DFT results

| Crystal | System | Method | Remark | Thermodynamic threshold energy at 0 K [eV] |
|---|---|---|---|---|
| the gas-phase dissociative electron attachment e⁻ + MoO2ClI → MoOClI⁻ + O | - | r²SCAN-D4//ωB97X-D3(BJ) | not checked against measurements | 4.36 |
| gas-phase dissociative ionization e⁻ + tBuBr → CH3CBrCH3⁺ + CH3 + 2 e⁻ | parent molecule: tert-butyl bromide | PBE0-D3(BJ)//ωB97X-D3(BJ) | - | 10.75 |
| the gas-phase ion-pair formation e⁻ + VO(NH2) → V(NH2)⁺ + O⁻ + e⁻ | - | PBE0-D3(BJ)//ωB97X-D3(BJ) | not checked against measurements | 11.23 |
| gas-phase dissociative ionization e⁻ + MeN=CH2 → CH3NCH + H⁺ + 2 e⁻ | parent molecule: N-methylmethanimine | ωB97M-V//ωB97X-D3(BJ) | - | 17.56 |